First-principles data

HSE06 gives Cu<sub>2</sub>MgS<sub>3</sub>SeSi [Pmn2<sub>1</sub>] (temperature: 300) a largest eigenvalue of the κ<sub>l</sub> tensor at 300 K (HSE06 + BTE) of 4.03 W/m-K, an average isotopically pure lattice thermal conductivity at 300 K (BTE, HSE06) of 3.53 W/m-K, a HSE06 four-phonon scattering fraction for heat-carrying modes at 300 K of 12.6 %, a HSE06 BTE mean free path Λ<sub>50</sub> at 50% thermal conductivity accumulation at 300 K of 124.6 nm, a κ<sub>L</sub> along a at 300 K (HSE06, BTE) of 4.03 W/m-K and a lattice contribution to the thermal conductivity along b at 300 K (Boltzmann transport, HSE06 hybrid functional) of 2.84 W/m-K.
Meep, on PBEsol predicts that TiCu [P4/nmm] (gap: HSE06, wavelength: 248, period: 100, width: 30, height: 150) has an ER of the wire-grid polarizer (WGP) at 248 nm of 20.8 dB and an optical transmission through the wire-grid polarizer (WGP) at 248 nm of 48 %.
r2SCAN predicts that LaAu9Zn3 [C2/m] has an E<sub>f</sub> of -0.4 eV/atom.
r2SCAN predicts that lutetium scandate [P6<sub>3</sub>cm] (remark: or more) has a largest principal value of the conduction-band effective mass tensor of 50 mₑ.
r2SCAN gives monoclinic Nd$_{2}$GeO$_{5}$ [P2$_{1}$/c] an average volume per atom of 15 Å3/atom.
DD-r2SCANH with spin-orbit coupling predicts that ordered In<sub>0.75</sub>Al<sub>0.25</sub>P [I-42m] has a DD-r²SCANH direct–fundamental gap difference E<sub>g</sub>,dir − E<sub>g</sub> of 0.00 eV.
r2SCAN predicts that P<sub>3</sub>Pd<sub>3</sub>Zr<sub>2</sub> [Pnma] has a magnetization M of 0.0 μB per atom.
r2SCAN predicts that Ga<sub>4</sub>Mg<sub>4</sub>Sm<sub>3</sub>(1 2 1) [Immm] has a work function φ of 3.8 eV.
r2SCAN predicts that CuGaSSe [I2<sub>1</sub>2<sub>1</sub>2<sub>1</sub>] has a calculated smallest direct band-gap energy E<sub>g</sub>,dir of 0.91 eV. Measurements on CuGaSSe (I-42d) find an optical gap of 1.92 eV (absorption).
r2SCAN gives lithium orthovanadate(1 2 0) [Pmn2<sub>1</sub>] an E<sub>surf</sub> of 0.6 J/m².
LDA predicts that joséite-B (Bi<sub>4</sub>STe<sub>2</sub>) has a K<sub>0</sub> of 46 GPa.
PBEsol, from the optical spectrum gives La<sub>10</sub>O<sub>3</sub>Sn<sub>4</sub> [I4/mmm] (wavelength: 555, thickness: 200) a plasma frequency ω<sub>p</sub> of the free electrons of 3.22 eV.